First-principles data

With r2SCAN+rVV10, we obtain for the reaction Se-Se + HF → Se-F + H-Se of one molecule with one Se-Se bond in a-As₂Se₃ (at one 2.35 Å bond picked for a low transition state, with the attacked Se bonded to 1 Se and 1 As, and the leaving Se to 1 Se and 1 As at an angle of 92° to the bond, with the molecule beside it, before it reacts) (remark: a learned potential made the glass) a Bader charge of the attacked Se of -0.20 e, a Bader charge of the leaving Se of -0.15 e, a Bader charge of the molecule's F of -0.82 e and a Bader charge of the transferred H of 0.72 e.